{"formula": "Sb2TeSe2", "sg": "R3m", "case": "temperature: 600, bands: hse06, carriers: electrons, doping: 19", "xc": "r2SCAN's bands fitted to HSE06's (with spin-orbit coupling)", "HSE06+SOC band gap of the bands used [eV]": 0.32}
{"formula": "AlHg2CuTe4", "sg": "I-42m", "case": "temperature: 600, bands: hse06, carriers: electrons, doping: 19", "xc": "r2SCAN's bands fitted to HSE06's (with spin-orbit coupling)", "HSE06+SOC band gap of the bands used [eV]": 0.73}